NiTi2O5 (space group Cmcm), (100) surface; DFT-r2SCAN; surface energy 0.88 J/m2
Hg2Se4Sn (space group I-4); DD-RSH-CAM with spin-orbit coupling; calculated excess of the least direct gap over the band gap by DD-RSH-CAM 0.00 eV
AgBaFSe (space group P4/nmm); Boltzmann equation in r2SCAN; mean width of the phonons, as a share of their frequency, at 300 K by the Boltzmann equation in r2SCAN 8.76 %
AlEr5 (space group P-62m); Meep, on r2SCAN+rVV10; wire-grid extinction ratio at 365 nm 26.1 dB; wire-grid transmittance at 365 nm 68 %
Cd3Se2Te (space group Fdd2); G0W0@r2SCAN, with spin-orbit coupling where it matters, averaged at 300 K, over all directions; mean electron mass by G0W0 0.113 mₑ
Ba2NiSi3 (space group P-62m); phonons alone in r2SCAN, at 300 K; mean free path of electrons at 300 K in r2SCAN, with any correction for spin-orbit coupling 5.1 nm; phonon-limited resistivity at 300 K in r2SCAN, with any correction for spin-orbit coupling 52.71 μΩ cm
HoTe2Tl (space group R-3m); DFT-HSE06 (remark: 4f levels left out); calculated band gap 1.11 eV
NSSc2 (space group P63/mmc); DFT-PBEsol; phonon-limited resistivity at 300 K along the best direction 14.66 μΩ cm; ratio of the highest to the lowest resistivity by direction 10.36; phonon-limited resistivity at 77 K by Ziman's formula 1.00 μΩ cm; rise of the phonon-limited resistivity with temperature at 300 K 0.456 % per K; Drude lifetime of the electrons at 300 K 15.3 fs; plasma energy in PBEsol 3.91 eV